Substitutional Sb on the As site in H2CuFe2As2O10 in P-1, no. 2 (1 in 4) was studied in r²SCAN (remark: not the ground state), where its computed widest gap near the Fermi level equals 1.455 eV and its computed gap between filled and empty levels equals 1.455 eV.
Within HISS, the (10-10) surface of Y3ZnGa3Ge2 in P-62m (12.2 Å film) is found to have a density of states within about 0.2 eV of the Fermi level of 0.274 states/eV per atom.